Within HSE, calcite LuBO3 [R-3c] is found to have a calculated E_g^dir of 7.28 eV, a volumetric mass density of 6.83 g/cm^3 and an energy relative to competing phases of 18 meV atom⁻¹. Measurements on LuBO3 (phase not stated) find a density of 6.9 g/cm³.

Within the bands' velocities (r²SCAN, with PBEsol's spin-orbit correction), HgSb2 [P-3m1] is found to have a plasma frequency ω_p (r²SCAN, with any spin-orbit correction) of 4.80 eV.

GdMgGaO4 [Pnma] (temperature: 300) was studied in Boltzmann equation in r²SCAN, where its average phonon broadening relative to mode frequency at room temperature from the BTE with the r2SCAN functional equals 2.39 % and its ratio of coherence conductivity κ_c to total lattice thermal conductivity κ_L at room temperature (BTE with the r2SCAN functional) equals 10.44 %.

BeK2SnTe4 [I-42m] was studied in HSE, where its calculated E_g^dir equals 1.72 eV.

Within HSE, AsCaLi [Pnma] is found to have a calculated E_g^dir of 1.82 eV and a calculated band gap including spin-orbit coupling of 1.76 eV.

Cu2La [P6/mmm] was studied in r²SCAN, where its magnetization M equals 0.00 μB per atom.

Within phonons alone in r²SCAN, at 300 K, Cd3Sr4Tl [I4/mmm] is found to have an electron MFP at room temperature from r²SCAN of 6.5 nm.

Within r²SCAN+U, MgNi2O4 [I41/amd] (remark: without scattering by spins) is found to have a κ_L along a at room temperature (BTE, r2SCAN+U) of 24.12 W/(m·K), a κ_lat,b (300 K, BTE, r²SCAN+U) of 24.12 W/(m·K), a lattice thermal conductivity along the c axis at room temperature (BTE, r2SCAN+U) of 18.67 W/(m·K), a lattice thermal conductivity along the most conductive direction at room temperature (BTE, r2SCAN+U) of 24.12 W/(m·K) and a κ_l,avg (300 K, isotopically pure, BTE, r²SCAN+U) of 22.73 W/(m·K).

Within r²SCAN, Ge2LiSr [Pnma] is found to have a signed spin polarisation of the current (majority +, minority −) of 0.00 %, a smallest unscreened plasma frequency for any polarisation direction of 1.38 eV, a largest principal value of the plasma frequency tensor of 4.01 eV, a resistivity–MFP product of 31.8 10⁻¹⁶ Ω m², a minimum ρλ over the transport axes of 21.6 10⁻¹⁶ Ω m² and a highest ρλ among the transport axes of 113.4 10⁻¹⁶ Ω m².

Si2Te [Cmcm] (temperature: 300) was studied in HSE06+D3 (remark: without scattering by electrons), where its largest principal value of the lattice thermal conductivity tensor at room temperature (HSE06, phonon BTE) equals 23.45 W/(m·K), its average isotopically pure lattice thermal conductivity at room temperature (BTE, HSE06) equals 12.97 W/(m·K), its lattice thermal conductivity along the a axis at room temperature from the Boltzmann transport equation with HSE06 equals 23.45 W/(m·K), its bb component of the lattice thermal conductivity tensor at room temperature (BTE with HSE06 force constants) equals 1.20 W/(m·K) and its lattice thermal cond. κ_latt ∥ c (T = 300 K, HSE06, Boltzmann eq.) equals 11.87 W/(m·K).

Within HSE, YBi3S6 [P21/m] is found to have a calculated electronic band gap of 1.79 eV.

Within Boltzmann equation in the hybrid HSE06, GdKS4 [P4/nbm] (temperature: 300) (remark: without scattering by spins) is found to have an average κ_L at room temperature (HSE06, BTE) of 3.29 W/(m·K), a lattice thermal conductivity along the least conductive direction at room temperature (BTE, HSE06) of 1.51 W/(m·K) and a κ_L anisotropy (max/min) at room temperature from the HSE06 phonon BTE of 2.77.

Within r²SCAN, the (111) surface of Y2B3C2 [Cmmm] is found to have a surface energy γ of 1.31 J/m2.

Within r²SCAN, Sc2SbS [R-3m] is found to have a formation energy per atom of -1.55 eV atom⁻¹.

In2O7Ti2 [Fd-3m] was studied in r²SCAN+U, where its calculated electronic band gap equals 1.15 eV.

Within r²SCANh, Zn3MoN4 [Pmn21] is found to have a magnetization M of 0.00 μB per atom.

Nd3O6Tm [R-3] was studied in r²SCAN (remark: 4f moments left out), where its magnetization M equals 0.00 μB per atom.

Si3Ti2Zr3 [P63/mcm] was studied in r²SCAN, where its largest site-resolved magnetic moment equals 0.27 μB, its spontaneous magnetization equals 0.00 T, its absolute value of the spin polarization at E_F equals 0.00 % and its lowest energy among non-FM spin configurations, referenced to FM equals -5 meV per magnetic atom.

PtSbSe(100) surface [P213] was studied in r²SCAN, where its work function equals 4.87 eV.

Within optB86b-vdW, Li2TaN2F [Pmmn] is found to have a magnetization M of 0.00 μB per atom.

Within r²SCAN+U, FeLi3O12V4 [P1] is found to have a shear modulus μ of 31 GPa and a Young's modulus E of 80 GPa.

BaO3Zn2 [Immm] was studied in r²SCAN, where its clamped-ion permittivity ε_∞ computed with the r2SCAN functional equals 4.36.

zircon-type HfO4Si was studied in GGA-PBEsol, where its magnetization M equals 0.00 μB per atom.

ZrAl3-type InPd3 was studied in r²SCAN, where its volume per atom equals 16.0 A^3/atom.